Within DFT-PBEsol, the (1 1 0) facet of cubic mercury telluride (space group F-43m, cubic) (6.9 Å thin film) is found to have an ionization potential of 4.89 eV. In experiments on HgTe (F-43m), the ionisation energy is 5.5 eV (photoelectric threshold).
Within DFT-PBEsol, the (1 0 0) facet of tetragonal silica (space group I41/amd, tetragonal) (7.0 Å thin film) is found to have an ionization potential of 7.18 eV. In experiments on SiO2 (amorphous), the ionisation energy is 9.4 eV.
The (11-20) surface of GaAl3O6 (space group R-3) (7.3 Å film) was studied in DFT-PBEsol, where its ionization potential equals 7.74 eV.
Within DFT-PBE, the (11-20) facet of trigonal ordered ZnS0.5Se0.5 (space group P3m1, trigonal) (3.9 Å thin film) is found to have an ionization potential of 6.16 eV.
Within PBE0@PBE, the (0 1 0) facet of cotunnite-type lead fluoride (5.8 Å thin film) is found to have an ionization potential of 7.58 eV.
Within RPBE, the (1 0 0) facet of orthorhombic Bi2Li2SSe3 (space group Imm2, orthorhombic) (14.0 Å thin film) is found to have an ionization potential of 4.69 eV.
The (1 0 0) facet of tetragonal Mg2N4SiSn (space group I-4, tetragonal) (4.7 Å thin film) was studied in PW91, where its ionization potential equals 4.28 eV.
Within WC, a freestanding sheet of orthorhombic ordered W0.5Mo0.5Te2 (space group Pmma, orthorhombic) (2 layers thick) is found to have an ionization potential of 4.75 eV.
The (11-20) facet of rhombohedral AsBeGeP (space group R3m, rhombohedral) (9.5 Å thin film) was studied in DFT-PBE, where its ionization potential equals 5.03 eV.
The (010) surface of In2AlP3 (space group Cc) (10.5 Å film) was studied in r2SCAN+D3(BJ), where its ionization potential equals 5.55 eV.
The (1 0 0) facet of tetragonal ordered Ga0.4Al0.6As (space group I-4m2, tetragonal) (4.1 Å thin film) was studied in rSCAN, where its ionization potential equals 5.79 eV.
Within DFT-PBE, a freestanding sheet of trigonal SSeW (space group P-3m1, trigonal) (4 layers thick) is found to have an ionization potential of 4.40 eV.
Within HSE06@PBE, a freestanding sheet of orthorhombic ordered Sb2S1.5Se1.5 (space group Pmc21, orthorhombic) (2 layers thick) (remark: doubtful) is found to have an ionization potential of 5.51 eV.
The (0 1 0) facet of monoclinic calcium carbide-II (6.1 Å thin film) was studied in DFT-PBEsol, where its ionization potential equals 4.89 eV.
Within DFT-PBEsol, the (1 1 0) facet of tetragonal AlGaN3Sc (space group I4mm, tetragonal) (6.5 Å thin film) is found to have an ionization potential of 4.20 eV.
The (010) surface of SnS (space group Pnma) (6.0 Å film) was studied in HSE06@PBE, where its ionization potential equals 5.21 eV. As measured, SnS (Pnma) has an ionisation energy of 4.71 eV (single crystal, 300 K, XPS).